Computed values

With DFT (r2SCAN), we obtain for the (110) face of IrNiGe2 in Pmc21, orthorhombic (9.1 Å thick) a work function φ of 4.62 eV.